Formula, Symmetry, Theory, Mean atomic volume [Å³/atom]
MgLiSbO4, C2/m, r²SCAN, 10